r²SCAN+rVV10 with HSE06 band edges gives the hexagonal CdSe (10-10)/Sr3P4 (010) heterojunction a valence band step from Sr3P4 to CdSe of -1.21 eV and a conduction band step from Sr3P4 to CdSe of -1.25 eV.
r²SCAN with HSE06 band edges gives TiIr3 on a Si (100) substrate (remark: this method failed its lab check) an electron injection barrier of 0.45 eV and a hole injection barrier of 0.67 eV.
r²SCAN predicts that the a-Al2O3/InMn interface (remark: a learned potential made the glass; this method failed a lab check: effective work function on HfO₂) has an EWF of 4.102 eV.
r²SCAN+rVV10 gives ferroelectric orthorhombic ZrO2 (100) grown on Mo (100) (remark: this method missed its lab check) a static dielectric constant κ of the film's parent bulk crystal perpendicular to the interface of 21.5 and a clamped-ion bulk permittivity of the film material in the film thickness direction of 4.96.
r²SCAN+rVV10 with HSE06 band edges predicts that a Ti2AlN (10-10) contact to CaTe (100) (remark: this method failed a lab check: a barrier's change between two metals on one substrate) has an electron injection barrier of 0.39 eV and a hole injection barrier of 1.63 eV.
r²SCAN+rVV10 predicts that Hf (10-11) grown on FeSe2 (001) (remark: this method failed a lab check: work of separation) has a work of separation of 3.46 J/m².
r²SCAN+rVV10 with HSE06 band edges gives the La2O2S (01-11)/SrHfO3 (001) heterojunction a valence band step from SrHfO3 to La2O2S of 0.88 eV and a conduction band step from SrHfO3 to La2O2S of -0.78 eV.
r²SCAN+rVV10 predicts that VSi2 (11−21) with a Pt (111) overlayer has an interfacial spacing d of 1.87 Å.
r²SCAN+rVV10 with HSE06 band edges gives monolayer InSe on NbS2 (remark: this method failed a lab check: a barrier's change between two contacts, against spectra) an electron injection barrier of 1.814 eV and a hole injection barrier of 0.598 eV.
r²SCAN+rVV10 predicts that AlGaN2 (100) grown on MoN (11-20) (remark: an idealized interface; this method failed its lab check) has a frozen-ion A/C of the interface of 0.2 m²/F and a clamped-ion equivalent oxide thickness change ΔEOT of 0.1 Å.
r²SCAN gives La5Si3 on a Si (100) substrate, with interfacial Mg a specific interface energy γ_i of 0.15 J/m².
HSE06 with spin–orbit coupling gives ZnS0.125Se0.875/ZnSe on GaAs(001) a conduction band step from ZnS0.125Se0.875 to ZnSe of -0.007 eV, a valence band step from ZnSe to ZnS0.125Se0.875 of -0.036 eV, a calculated band gap E_g of ZnS0.125Se0.875 of 2.362 eV and a calculated band gap E_g of ZnSe of 2.318 eV.
HSE06 with spin–orbit coupling predicts that the interface of Ge with InxAl1−xP (x = 0.625), strained to GaAs (110) has a valence band step from In0.625Al0.375P to Ge of 1.161 eV, a calculated band gap E_g of Ge of 0.711 eV and a calculated band gap E_g of In0.625Al0.375P of 2.078 eV.
r²SCAN+rVV10 gives Fm-3m YP(100) on I-43d Th3P4(100) a minimum distance across the interface d_min of 2.74 Å and an interface dipole barrier of 0.36 eV.
r²SCAN+rVV10 predicts that Pm-3m FeCo(110) on Pnma MoO3(100) has a minimum distance across the interface d_min of 1.92 Å and an interface dipole barrier of -1.47 eV.
r²SCAN with HSE06 band edges predicts that NiAs on a Cd2SeTe (110) substrate (remark: this method failed a lab check: a barrier's change between two contacts on one III–V crystal; this method failed a lab check: a barrier's change between two nitrides or other such compounds on Si or Ge) has an electron injection barrier of -0.12 eV and a hole injection barrier of 1.21 eV.
r²SCAN predicts that the Pd impurity in Ag has a change in stacking fault energy per unit solute concentration of 1.081 mJ/m² per at.%, a stacking fault energy of the pure metal of 18.212 mJ/m² and a change in crystal volume due to one solute atom of -3.044 Å^3.
r²SCAN+rVV10 gives V2O5 (001) grown on AgGaTe2 (101) a work of separation of 0.28 J/m², a minimum distance across the interface d_min of 1.97 Å and an interface dipole barrier of 1.95 eV.
r²SCAN with HSE06 band edges gives CoSi on GaSb(001) (remark: this method failed a lab check: a barrier's change between two contacts on one III–V crystal; this method failed a lab check: a barrier's change between two nitrides or other such compounds on Si or Ge) an electron injection barrier of 0.32 eV and a hole injection barrier of 0.22 eV.
HSE06 with spin–orbit coupling gives the interface of InxGa1−xSb (x = 0.875) with InxGa1−xSb (x = 0.6875), strained to InP0.0625Sb0.9375 (001) (remark: a layer has next to no gap) a conduction band step from In0.875Ga0.125Sb to In0.6875Ga0.3125Sb of -0.041 eV, a valence band step from In0.6875Ga0.3125Sb to In0.875Ga0.125Sb of -0.049 eV, a calculated band gap E_g of In0.875Ga0.125Sb of 0.035 eV and a calculated band gap E_g of In0.6875Ga0.3125Sb of -0.055 eV.
r²SCAN+rVV10 gives MgSe (100) grown on RbHoS2 (10-11) a work of separation of 0.38 J/m², a minimum distance across the interface d_min of 2.51 Å and an interface dipole barrier of 1.32 eV.
r²SCAN+rVV10 with HSE06 band edges predicts that a Ni3Ge (111) contact to Ca2Ge (100) (remark: this method failed a lab check: a barrier's change between two metals on one substrate) has an electron injection barrier of 0.49 eV and a hole injection barrier of 0.21 eV.
r²SCAN+rVV10 with HSE06 band edges gives MgAl2S4 on Sb2Te3 a conduction band step from Sb2Te3 to MgAl2S4 of 1.504 eV.
r²SCAN+rVV10 gives a vertical GaS/HfSSe heterostructure of monolayers an adhesion energy of 13.32 meV/Å^2, a vdW gap width of 3.454 Å and an interfacial dipole step ΔV of -0.075 eV.